Calculated properties

With optB88-vdW//rev-vdW-DF2, we obtain for CH3OH adsorbed on Rh(211) precovered with 1.7 hfac per nm² (1.78 nm² cell, hfac: hexafluoroacetylacetonate) (remark: the same calculation in rev-vdW-DF2 missed its lab check on clean surfaces; the layer has a lower arrangement that the search missed; the search may have missed a lower arrangement of the layer) a binding energy to the surface (negative if bound) of -1.31 eV.
Calculations on the band of the symmetric Ru-C stretch of C bonded to two C and three Ru (mixed with the Ru-C stretch of CH bonded to two C and Ru; one mode per cell) at the reacting site after the step C5H5* → C5H4* + H* (earlier: Cp is adsorbed alone) on pristine Ru(0001) (1.0 nm² supercell) with rev-vdW-DF2 (remark: not checked against measurements; the product may have lower forms) yield an IR intensity per cell with the field normal to the surface of 2.0 km/mol.
With HSE06 + one-dimensional multiphonon theory, we obtain for the Mn(Ga)–V(N) complex in wurtzite gallium nitride (M_tot = 3 μ_B at q = +2, M_tot = 4 μ_B at q = +1) (remark: such values missed their lab check badly, and real capture can be far faster) a hole-capture cross section of the +1 charge state at 300 K, direct multiphonon process of 1.3e-18 cm², a hole-capture cross section of the +1 charge state at 150 K, direct multiphonon process of 3.2e-19 cm², a hole-capture cross section of the +1 charge state at 450 K, direct multiphonon process of 2.3e-18 cm², a nonradiative hole capture coefficient at 300 K, direct multiphonon emission, for a centre initially in charge state +1 of 1.3e-11 cm³/s and an E_a(σ_p) near 300 K, q = +1 before capture of 0.04 eV.
With PBEsol on HSE06 geometries, we obtain for the point defect Hg(Al) in alpha-alumina [#167] (charge 0, spin 1/2, about C1 symmetry, nucleus: Al with 6 O at 1.84 to 1.97 Å, 1.89 Å from the atom with the most spin) (remark: the isotropic part lacks core polarization) a ²⁷Al isotropic hyperfine coupling constant of -6.37 MHz and a ²⁷Al anisotropic hyperfine constant b (A∥ = a + 2b) of 0.33 MHz.